DFT results

Task: estimate the r2SCAN result for BaO [P63/mmc].
Answer: calculated least direct gap 2.53 eV
In the lab, BaO (NaCl type, Fm-3m) shows a smallest direct gap of 3.98 eV (single crystal, 2 K, direct gap at X point).

Task: estimate the r2SCAN+rVV10 result for tetragonal BaZnPF [P4/nmm].
Answer: energy of formation -2.1 eV per atom

Task: estimate the r2SCAN result for tetragonal MgGe [P4/mmm].
Answer: width of the hyperbolic range of photon energy 0.55 eV, chroma C* 18, lightness L* 90, redness a* -12, yellowness b* 14 and least plasma energy over polarisations 7.89 eV

Q: What does r2SCAN+rVV10 give for Cu3AuB4Se8 [P-4]?
A: The volume is 17 Å³ per atom.

Task: estimate the an optimally tuned hybrid (PBE-based, with a spin-orbit correction) result for orthorhombic CaGe2O5.
Answer: calculated excess of the least direct gap over the band gap, by the optimally tuned hybrid 0.00 eV

Q: What does G₀W₀@r2SCAN give for trigonal Mg2Ga2Se5 [P-3m1]?
A: The least direct gap by G0W0 from r2SCAN is 1.98 eV and the excess of the least direct gap over the band gap by G0W0 from r2SCAN is 0.00 eV.

Task: estimate the HSE06 result for trigonal Ga2PSe [P-3m1].
Answer: calculated band gap 1.3 eV

Q: What does a learned potential give for Li2PtGe [F-43m] (pair: Ge Pt)?
A: The cost of the cheapest exchange of two atoms by a learned potential is 1.36 eV and the height of the lowest other order in a small cell by a learned potential is 36 meV per atom.

Task: estimate the r2SCAN result for monoclinic OsAsP [P2/m] (temperature: 300).
Answer: lattice thermal conductivity in its best direction at 300 K by the Boltzmann equation in r2SCAN 31.89 W/(m K), lattice thermal conductivity in r2SCAN at 300 K in the worst direction 23.47 W/(m K), ratio of the lattice thermal conductivity in r2SCAN at 300 K in the best direction to that in the worst 1.4, mean lattice thermal conductivity with one isotope of each element at 300 K by the Boltzmann equation in r2SCAN 28.41 W/(m K), mean width of the phonons, as a share of their frequency, in r2SCAN at 300 K 0.5 % and share of the lattice thermal conductivity that is tunnelling between modes at 300 K by the Boltzmann equation in r2SCAN 0.0 %

Task: estimate the r2SCAN result for rhombohedral BaBC3N3 [R-3c] (remark: without LO-TO splitting).
Answer: top optical phonon 2168 cm⁻¹

Task: estimate the r2SCAN result for orthorhombic Th2PtSi3 [Imm2].
Answer: density 9.83 g/cm³, energy above competing phases -35 meV/atom, cohesive energy 6.31 eV/atom and states at Fermi level 0.34 per eV per atom

Q: What does phonons alone in r2SCAN, at 300 K give for orthorhombic BaRh [Cmcm]?
A: The mean free path of electrons at 300 K in r2SCAN is 8.0 nm.